First-principles data

formula, system, theory, remark, unrelaxed removal energy of neutral F (all atoms fixed) [eV]
"initially bare Si(100), with buckled dimers (p(2×2)), then modified (added F: 5.1 per nm²)", "recoil ejection of F from the surface, kick along the outward normal to the F atom, which has 1 F-Si bond to the surface and is outermost, 1.18 nm² cell at 0 K", DFT-r2SCAN, this method missed its lab check on differences between elements' cohesive energies, 5.72